Calculations on the reaction Ge-H* + ZrCl4 → Ge-Cl* + ZrHCl3 (ligand's swap with surface hydrogen) on H-terminated Ge(100)-(2×1) with one H per dimer atom (1.28 nm² surface cell) with HSE06-D3(BJ)//r²SCAN+rVV10 (remark: not checked against measurements) yield an E_a from the adsorbed state of 1.21 eV, a TS energy vs. separated reactants of 0.40 eV, an energy barrier of the reverse surface reaction, from adsorbed products of 0.15 eV and an E_a,overall incl. desorption (largest energy increase from any state to a later one) of 2.08 eV.

Calculations on the reaction O-Ti(C5H5)(NMe2)2* + O3 → O-Ti(NMe2)2(C5H5O3)* (oxidant's insertion; following O-H* + TiCp(NMe2)3 → O-Ti(C5H5)(NMe2)2* + HNMe2; the grafted Ti is bonded to one O of the surface) on SiO2(101) surface (α-cristobalite) bearing 4.9 OH/nm² as single silanols (1.63 nm² surface cell) with r²SCAN+rVV10 (remark: not checked against measurements; a higher saddle may lie on the way; an electron probably moves on adsorption; one determinant describes ozone poorly; the surface has already gained unpaired spins) yield an E_a from the adsorbed state of 0.84 eV.